the reaction Si2H6* → 2 SiH3* on Ru(0001) precovered with 1.9 acac per nm² (1.59 nm² cell, acac: acetylacetonate) was studied in rev-vdW-DF2 (remark: this method missed its lab check on clean surfaces' barriers; an adsorbate has partly split; it may split as it lands; the barrier may be too high, as the path starts above the reactants' lowest state; an earlier saddle may be higher), where its intrinsic activation energy of the surface step, from the adsorbed reactant equals 0.94 eV. Within r2SCAN+rVV10//rev-vdW-DF2, the decomposition of surface-bound CH3C(O)2CHC(CH3)O to surface-bound CH3C(O)2CHC(CH2)O and hydrogen adatom on Ir(100) (remark: the same calculation in rev-vdW-DF2 missed its lab check) is found to have an intrinsic activation energy of the surface step, from the adsorbed reactant of 0.31 eV.